| formula | case | functional | Co–Cl distance [Å] | shortest Co–C bond length (central atom to ligand) [Å] | max. central atom-ligand distance d(Co-C) [Å] | smallest C–Co–C valence angle [°] | widest C–Co–C angle [°] | C-Co-Cl bond angle (min.) [°] |
|---|---|---|---|---|---|---|---|---|
| gaseous CoCl(CO)3⁻ | doublet, anion of: tricarbonylchlorocobalt | ωB97X-D3(BJ) | 2.292 | 1.796 | 1.817 | 100 | 118 | 112 |